Calculated properties

[a mean-field microkinetic model on r²SCAN+rVV10//rev-vdW-DF2 (worse than guessing on published processes)] thermal ALD of Mo on Mo(111) from MoF6, then N2H4, doses: 10 Pa for 2 s then 100 Pa for 10 s, with 5 s purges (remark: this model missed its lab check; saturation is unsure, as dense layers rebuild the surface; etching; that may be false, as this functional puts deposition too far uphill): net Mo growth per cycle (300 °C) = -3.8 atoms/nm², net Mo growth per cycle (400 °C) = -3.6 atoms/nm²
[a mean-field microkinetic model on optB88-vdW//rev-vdW-DF2 (worse than guessing on published processes)] thermal ALD of MoSi2 on Mo/Si-terminated tetragonal MoSi2(110) from Mo(N(CH3)2)4, then Si3H8, doses: 10 Pa for 2 s then 100 Pa for 10 s, with 5 s purges (remark: this model missed its lab check; growth from the precursor alone may be false; the model has no sink for the precursor's carbon, so any that stays limits growth; saturation is unsure, as dense layers rebuild the surface; no growth of MoSi2, with solid C favoured; that may be false, as this functional puts deposition too far uphill; the precursor alone deposits more if its residues can form a compound; not yet steady): net Mo growth per cycle (400 °C) = 0.00 atoms/nm², net Si growth per cycle (400 °C) = 0.0084 atoms/nm²